## InGaZnO₄ (amorphous, quench rate = 270 K/ps), O atom (neighbours Zn at 1.93 Å (which has 4 O), Zn at 2.04 Å (4 O), Zn at 2.10 Å (3 O), In at 2.14 Å (5 O); 2.95 Å from the defect) at an O vacancy holding two H (charge 0; as two H on metals; the missing O was bonded to 3 Zn; nearest metals Zn at 1.6 Å, Zn at 2.1 Å, Zn at 2.3 Å, Zn at 3.1 Å and In at 3.7 Å)
r²SCAN results
remark: not checked against measurements; a learned potential made the glass; with the core hole its sign may differ
O 1s binding energy shift in the initial-state approximation, relative to the O mean in the pristine film: 0.57 eV
initial-state O 1s core-level binding energy shift relative to the same atom in the defect-free structure: 0.31 eV

## rutile GeO2 (space group P42/mnm), Cu on Ge's site, in its lowest form at each charge
HSE results
remark: the supercell may bias an open shell's anisotropy; not checked against measurements
lowest principal value of the elastic dipole tensor for q = -1, EF = E_VBM (positive = expansive): 1.3 eV
P2 (principal elastic dipole components ordered P1 ≤ P2 ≤ P3, positive = expansive), q = -1, EF = E_VBM: 4.8 eV
largest principal value of the elastic dipole tensor in charge state -1 with the Fermi level at the VBM (positive for lattice expansion): 5.1 eV

## Pd_5 on Ru(0001)-(2×2)-O (0.25 ML, hcp sites)
r²SCAN+rVV10 results
remark: the slab's magnetism may be an artefact; this method missed its lab check; reactions weren't searched for, so a lower one may exist
relative energy of the surface-bond-cleaving geometry versus the lowest-lying intact geometry: -0.57 eV

## loss of one H atom from adsorbed SiH₃CH₂CHCH₂ to the surface, forming SiH₂CH₂CHCH₂* and H*, on Si-terminated NiSi₂(111)
RPBE//rev-vdW-DF2 results
intrinsic activation energy of the surface step, from the adsorbed reactant: 1.00 eV
apparent activation energy relative to the gas-phase reactant: 0.76 eV

## Ge(111), with one H on each top Ge atom, after replacing 2.4 H per nm² by I, removal of one surface atom as GeI(g), 1.25 nm² cell
rev-vdW-DF2//r²SCAN+rVV10 results
remark: not checked against measurements; an upper bound
removal energy of the most easily removed site found, with surface species providing any ligands: 4.26 eV

## N_O in amorphous In-Ga-Zn-O (In:Ga:Zn = 2:1:3), charge +1, as N bonded to an O, with O bonded to Zn at 2.07 Å, In at 2.15 Å, Zn at 2.34 Å, and N bonded to Ga at 1.91 Å, Zn at 1.97 Å, Zn at 2.04 Å
r²SCAN results
remark: a learned potential made the glass
bond length d(O-N): 1.567 angstrom
highest harmonic wavenumber of the defect with the host atoms frozen: 696 cm-1
Bader charge on that O atom: -0.88 e
Bader charge on that N atom: -0.92 e

## fourth transition state in the aqueous cleavage of the Si-O bond of SiF3-OSi(OH)3 (a cluster model of SiO2) by water (helped by NH4⁺), 3 further explicit waters, etchant at 1 mol/L, associative path; at this point: Si-O breaks
ωB97M-V/SMD//B3LYP-D4 results
WBI of the Si–O bond to the leaving group: 0.24
intrinsic atomic orbital (IAO) charge on the Si center: 2.06 e
q_IAO(leaving O): -0.87 e

## Si2 W1 (space group I4/mmm, tetragonal), Cuᵢ defect
r²SCAN results
remark: not checked against measurements; may not be converged with the cell's size
solution energy of Cu relative to bulk Cu: 3.46 eV

## the reaction CH3OH* → CH3O* + H* on Mo(110)
optB88-vdW//rev-vdW-DF2 results
remark: not checked against measurements
ΔE of reaction with adsorbates at infinite separation: -1.58 eV

## β-Si₃N₄ (0001) facet functionalized with NH₂ at 6.0/nm² and NH at 6.0/nm², surface N atom (bonded to 2 Si, and to Hf of the adsorbate; 1.4 Å below the adsorbate-free surface's top heavy atom) beside the adsorbed product of the step Hf-N-H* + WF6 → Hf-N-WF5* + HF (earlier: HfCl4 binds at N-H and loses Cl as HCl, then NH3 replaces the grafted group's Cl with NH2, releasing HCl (three times)), coverage 0.67 per nm²
PBEsol ΔSCF on r²SCAN+rVV10 geometries results
remark: its lab check passed, but had no case like this; the product may have lower forms
BE(N 1s) relative to E_vac of the surface prior to adsorption (single-line experimental calibration): 400.16 eV
EB(N 1s) − EB(substrate N 1s): -0.39 eV

## Ni-site vacancy at the Si-terminated surface of the MnP-type NiSi(101) slab, top atoms shifted to the lowest form found in the cut's own cell
RPBE + transition-state theory with r²SCAN vibrations results
remark: the same calculation in r2SCAN missed its lab check on pure metals' adatoms; a lower path may exist; may depend on the cell's size; this form of the face wouldn't be stable in equilibrium
log10 of the defect diffusion coefficient in cm²/s at 300 °C perpendicular to [010]: -17.5

## solid Ru(C11H19Si)2 (C11H19Si has SMILES CC(C)(C)[Si](C)(C)[c-]1cccc1), molecular crystal, space group Pbcn, 4 formula units per primitive cell, hypothetical packing copied from the Fe analogue
rev-vdW-DF2 results
ρ: 1.324 g/cc
smallest lattice constant: 7.235 angstrom
lattice constant along the cell axis of intermediate length: 12.010 angstrom
length of the longest crystallographic axis: 26.553 angstrom

## gaseous SiH2(NHtBu)2, name: bis(tert-butylamino)silane (BTBAS)
PBE0-D3(BJ)//ωB97X-D3(BJ) results
remark: not checked against measurements
ionization energy without geometry relaxation: 7.99 eV
adiabatic ionisation energy: 7.72 eV

## gas-phase reaction Zr(NHMe)4 → ZrH(NHMe)3 + HN=CH2
ωB97M-V results
magnitude of the imaginary vibrational frequency at the first-order saddle point: 237 cm-1
interatomic distance between carbon and hydrogen in the transition state, for the bond that breaks: 1.910 angstrom
interatomic distance between zirconium and nitrogen in the transition state, for the bond that breaks: 2.431 angstrom
interatomic distance between zirconium and hydrogen in the transition state, for the bond that forms: 1.957 angstrom

## H/Si(111) at a coverage of one H on every top-layer Si atom, etch step (*Si)GeH2F + H2O(g) → *SiH + GeH2F(OH)(g) (H2O breaking the last Ge-Si back bond), 1.15 nm² cell
r²SCAN+rVV10 results
Ge-O distance at the transition state (a bond that the reaction forms): 1.93 Å
Si-H distance at the transition state (a bond that the reaction forms): 2.00 Å
oxygen–hydrogen separation in the transition state for the bond that breaks: 1.11 angstrom
germanium–silicon separation in the transition state for the bond that breaks: 3.13 angstrom
lower-bound value of the transition structure's imaginary frequency: 469 cm-1

## a-TiO₂ with an OH site density of 4.1 sites/nm², reaction O-[C6H11]* + HfCl4 → O-HfCl3* + [C6H11]Cl at a full inhibitor layer of 3-hexyne (bound by hexyne + H* → C6H11*; 2.7 per nm²), 1.46 nm² cell, gas at 10 Pa
transition-state theory on r²SCAN+rVV10 results
remark: not checked against measurements; an unconfirmed saddle; one patch of a glass that a learned potential made; with estimated vibrations
log10 of the forward prefactor in s⁻¹ at 250 °C, with the adsorbed state as the initial state: 13.1
common logarithm of the forward reaction rate coefficient (per second, from the adsorbed state) at 250 °C: -6.8

## Si₀.₅Ge₀.₅(100)-(2×1) with one H per dimer atom, at an adsorbed HCl amount of 3.3 nm⁻², 1.23 nm² cell
r²SCAN+rVV10 results
remark: a rebuilt layer, which a real surface needn't reach; one random arrangement of the alloy; this method missed its lab check on level shifts
surface-modification-induced change in vacuum level relative to the electrostatic potential at the slab center: 0.45 eV

## Hf1 O4 Zr1 (space group Pc, monoclinic), Mg_Hf defect, net spin 1 μB at charge -1 and 0 μB at charge -2
DD-r²SCAN results
remark: one charge is never the lowest (negative U); from an extrapolated curve; such values missed their lab check
reorganization energy in charge state -1, from the optimized geometry of charge state -2: 1.36 eV
Huang–Rhys factor on the q = -1 potential energy surface, starting from the q = -2 structure: 36

## an isolated pair of neutral Be and Pt atoms, lowest electronic state found, head-on collision, by centre-of-mass energy
scalar-relativistic CCSD(T) results
remark: not checked against measurements
r_min(E = 300 eV): 0.588 angstrom
r_min(E = 1000 eV): 0.3935 angstrom
r_min(E = 3000 eV): 0.2521 angstrom

## a free-standing (011) film of 8 cation layers cut from polar orthorhombic (Pca21) ZrO2, polar axis c, with 1 × (Cl⁻ added on the positive face and H⁺ added on the negative face) per 38 Å² cell
r²SCAN+rVV10 results
remark: not checked against measurements
interlayer separation Δz between cation planes 1 and 2 (plane 1 at the positive polar surface): 1.404 angstrom
interlayer separation Δz between cation planes 2 and 3 (plane 1 at the positive polar surface): 1.982 angstrom
interlayer separation Δz between cation planes 3 and 4 (plane 1 at the positive polar surface): 1.735 angstrom
interlayer separation Δz between cation planes 4 and 5 (plane 1 at the positive polar surface): 1.841 angstrom
interlayer separation Δz between cation planes 5 and 6 (plane 1 at the positive polar surface): 1.750 angstrom
interlayer separation Δz between cation planes 6 and 7 (plane 1 at the positive polar surface): 1.881 angstrom

## gaseous WOF4⁺, doublet, cation of: tetrafluorooxotungsten
ωB97X-D3(BJ) results
W Hirshfeld charge: 1.24 e
O Hirshfeld charge: -0.01 e
minimum Hirshfeld charge on a single F atom: -0.06 e
max. Hirshfeld charge on one F atom: -0.05 e
Hirshfeld spin population on the W atom: -0.02
Hirshfeld spin population on the O atom: 0.90

## an intermediate of the gas-phase ligand exchange TaBr5 + AlCl3 → TaBr4Cl + AlBrCl2, singlet, with both the old and the new bonds
PBE0-D3(BJ)//ωB97X-D3(BJ) results
remark: not checked against measurements
enthalpy relative to the separated reactants at 298 K: -99.6 kJ mol⁻¹

## decomposition of surface-bound SiI(CH₃)₃ to surface-bound Si(CH₃)₃ and iodine adatom on Cu(111)
harmonic transition-state theory on r²SCAN+rVV10//rev-vdW-DF2 results
remark: the same calculation in rev-vdW-DF2 missed its lab check on barriers
log10 of the forward rate constant in s⁻¹ at 200 °C: 5.5
log10 of the forward rate constant in s⁻¹ at 300 °C: 6.7
log10 of the forward rate constant in s⁻¹ at 400 °C: 7.5
log₁₀(k_−1/s⁻¹), reverse step, per site with θ = 1 for each reacting adsorbate, T = 300 °C: -1.6
reactive sticking coefficient at 300 °C (log10): -2.4

## antipolar o-Hf₀.₅Zr₀.₅O₂ (Pbca) with 3.12% of cation sites occupied by Lu and 3.12% by Ta, stress-free, one quasi-random Hf15Zr15LuTaO64 cell
GGA-PBEsol results
remark: not checked against measurements
ΔE vs. Pca2_1: -14.2 meV per formula unit

## SiH₂F-H oxidation at the Si-H bond (oxidant: H₂O₂, solvent: water), 3 further explicit waters, etchant at 1 mol/L, multistep oxidation
LC-ωPBE-D3(BJ)/SMD//B3LYP-D4 results
remark: this method missed its lab check
Δ‡G at 25 °C (greatest increase from the reactants or any preceding local minimum): 119.6 kJ mol⁻¹
common logarithm of the transition-state theory (TST) rate per bond per second in 1 molar etchant at 25 °C: -8.2

## a-SiCN:H (39 at.% H, Si₃₆N₂₂C₂₈H₅₄), reaction Si-N + HF → Si-F + H-N of one molecule with one Si-N bond, at one 1.77 Å bond picked for a low transition state, with the attacked Si bonded to 1 H and 3 N, and the leaving N to 1 H and 2 Si at angles of 114° and 126° to the bond, in the product
r²SCAN+rVV10 results
remark: the glass is a bond-switching model
internuclear distance r between the attacked silicon and the leaving nitrogen: 2.89 angstrom
d(Si–F) between the attacked atom and the F from the molecule: 1.64 angstrom
separation between the incoming molecule's F and the transferred H: 2.39 angstrom
internuclear distance r from the migrating H to the leaving-group N: 1.02 angstrom

## the gas-phase reaction GaCl2(OPh) → GaCl2 + OPh
a collision-limit estimate on PBE0-D3(BJ) results
remark: not checked against measurements
upper bound on log10(k∞/s⁻¹) at 200 °C: -10.8
upper bound on log10(k∞/s⁻¹) at 300 °C: -5.5
upper bound on log10(k∞/s⁻¹) at 400 °C: -1.8

## surface-hydroxylated m-HfO₂(1̄11) (2.3 OH_t and 2.3 OH_br per nm²), intact adsorbed 1,2,4-triazole, coverage 0.76 per nm²
r²SCAN on r²SCAN+rVV10 geometries results
vacuum level (VL) shift due to the adsorbate, referenced to the adsorbate-free surface: -0.09 eV

## an isolated pair of neutral S and Re atoms, lowest electronic state found, relative to the separate atoms
scalar-relativistic CCSD(T) results
remark: not checked against measurements; lacks spin-orbit coupling, which matters here
interaction energy ΔE_int at 1 Å: 125.9 eV
interaction energy ΔE_int at 1.1 Å: 78.73 eV
interaction energy ΔE_int at 1.2 Å: 49.67 eV
interaction energy ΔE_int at 1.3 Å: 29.74 eV
interaction energy ΔE_int at 1.4 Å: 16.93 eV
interaction energy ΔE_int at 1.5 Å: 8.668 eV

## gas-phase dissociation SiH3Me → SiH2Me + H
CCSD(T)//ωB97X-D3(BJ) results
remark: not checked against measurements
bond dissociation energy at 0 K: 3.94 eV

## N1 Ti2 (space group P4₂/mnm, tetragonal), tungsten interstitial migration
HSE06 on r²SCAN geometries results
remark: not checked against measurements; a hybrid on so coarse a k-mesh is unreliable in a metal
diffusion barrier along [110]: 0.79 eV

## one Sn atom on a free-standing 1H-WS₂ sheet with a WS3 vacancy complex cut from the top side, three S neighbours of the missing W being absent, where it lands from above, in a periodic sheet of 77 atoms
r²SCAN+rVV10 results
highest occupied eigenvalue aligned to the electrostatic vacuum potential on the atom's side: -5.13 eV
lowest unoccupied level relative to vacuum on the atom side: -4.72 eV